gaseous Fe(acac)⁻, quintet, anion of: (acetylacetonato)iron by ωB97X-D3(BJ) -> net atomic charge of iron in the Hirshfeld scheme -0.47 e, Hirshfeld charge of the acetylacetonate ligand -0.54 e, integrated spin density on the Fe atom (Hirshfeld partitioning) 3.92, Hirshfeld spin population on the acetylacetonato ligand 0.08
gaseous FeCpEt(CO)⁺, doublet, cation of: carbonyl(cyclopentadienyl)(ethyl)iron by ωB97X-D3(BJ) -> net atomic charge of iron in the Hirshfeld scheme 0.20 e, net Hirshfeld charge on the C₅H₅ ligand 0.39 e, ethyl group Hirshfeld charge q(Et) 0.24 e, CO ligand charge (Hirshfeld) 0.16 e, integrated spin density on the Fe atom (Hirshfeld partitioning) 1.07, Hirshfeld α − β electron population of the cyclopentadienyl ligand -0.03
gaseous FeOCl⁻, quintet, anion of: chlorooxoiron by ωB97X-D3(BJ) -> net atomic charge of iron in the Hirshfeld scheme 0.11 e, net atomic charge of oxygen in the Hirshfeld scheme -0.65 e, net atomic charge of chlorine in the Hirshfeld scheme -0.46 e, integrated spin density on the Fe atom (Hirshfeld partitioning) 3.55, integrated spin density on the O atom (Hirshfeld partitioning) 0.36, integrated spin density on the Cl atom (Hirshfeld partitioning) 0.08
gaseous FeCl2(CO)3⁻, doublet, anion of: tricarbonyldichloroiron by ωB97X-D3(BJ) -> net atomic charge of iron in the Hirshfeld scheme -0.05 e, Hirshfeld atomic charge of each Cl -0.41 e, lowest net charge of one carbonyl ligand from Hirshfeld population analysis -0.13 e, maximum Hirshfeld ligand charge q_max(CO) -0.01 e, integrated spin density on the Fe atom (Hirshfeld partitioning) 1.04, Hirshfeld ρs per Cl atom 0.04
gaseous Fe(chd)(CO)2, name: dicarbonyl(1,3-cyclohexadiene)iron by ωB97X-D3(BJ) (remark: a ground state's spin is unsure) -> net atomic charge of iron in the Hirshfeld scheme 0.09 e, Hirshfeld charge on the 1,3-cyclohexadiene ligand -0.05 e, lowest net charge of one carbonyl ligand from Hirshfeld population analysis -0.03 e, maximum Hirshfeld ligand charge q_max(CO) -0.02 e
gaseous FeI(CO)2, name: dicarbonyliodoiron by ωB97X-D3(BJ) -> net atomic charge of iron in the Hirshfeld scheme 0.16 e, net atomic charge of iodine in the Hirshfeld scheme -0.28 e, Hirshfeld charge q(CO) of each carbonyl ligand 0.06 e, integrated spin density on the Fe atom (Hirshfeld partitioning) 2.89, integrated spin density on the I atom (Hirshfeld partitioning) 0.12, Hirshfeld spin population on each CO ligand -0.01
gaseous FeCp(NH2)⁺, quartet, cation of: amido(cyclopentadienyl)iron by ωB97X-D3(BJ) (remark: a structure keeps a stray imaginary mode) -> net atomic charge of iron in the Hirshfeld scheme 0.49 e, net Hirshfeld charge on the C₅H₅ ligand 0.40 e, total Hirshfeld charge of the coordinated NH2 group 0.10 e, integrated spin density on the Fe atom (Hirshfeld partitioning) 3.12, Hirshfeld α − β electron population of the cyclopentadienyl ligand 0.09, Hirshfeld spin population on the NH2 ligand -0.20
gaseous Fe(CO)3(CNMe), name: tricarbonyl(methyl isocyanide)iron by ωB97X-D3(BJ) (remark: a ground state's spin is unsure) -> net atomic charge of iron in the Hirshfeld scheme -0.04 e, Hirshfeld charge q(CO) of each carbonyl ligand -0.06 e, Hirshfeld charge on the methyl isocyanide ligand 0.22 e, integrated spin density on the Fe atom (Hirshfeld partitioning) 1.80, Hirshfeld spin population on each CO ligand 0.01, Hirshfeld spin population on the methyl isocyanide ligand 0.15
gaseous FeCp(CO)2, name: dicarbonyl(cyclopentadienyl)iron by ωB97X-D3(BJ) -> net atomic charge of iron in the Hirshfeld scheme 0.05 e, net Hirshfeld charge on the C₅H₅ ligand 0.03 e, Hirshfeld charge q(CO) of each carbonyl ligand -0.04 e, integrated spin density on the Fe atom (Hirshfeld partitioning) 1.01, Hirshfeld α − β electron population of the cyclopentadienyl ligand 0.02, Hirshfeld spin population on each CO ligand -0.02
gaseous Fe(CO)(NO)2, name: carbonyldinitrosyliron by ωB97X-D3(BJ) -> net atomic charge of iron in the Hirshfeld scheme 0.26 e, CO ligand charge (Hirshfeld) 0.07 e, Hirshfeld charge on each nitrosyl ligand -0.16 e
gaseous FeBr2⁺, sextet, cation of: iron dibromide by ωB97X-D3(BJ) -> net atomic charge of iron in the Hirshfeld scheme 0.74 e, Hirshfeld atomic charge of each Br 0.13 e, integrated spin density on the Fe atom (Hirshfeld partitioning) 4.02, Hirshfeld ρs per Br atom 0.49
gaseous FeO(OH), name: hydroxooxoiron by ωB97X-D3(BJ) (remark: a ground state's spin is unsure) -> net atomic charge of iron in the Hirshfeld scheme 0.69 e, q_Hirshfeld(terminal O on central Fe) -0.41 e, OH group charge (Hirshfeld) -0.28 e, integrated spin density on the Fe atom (Hirshfeld partitioning) 4.08, net Hirshfeld spin population at the lone O ligand of the central Fe 0.78, OH ligand Hirshfeld spin population 0.14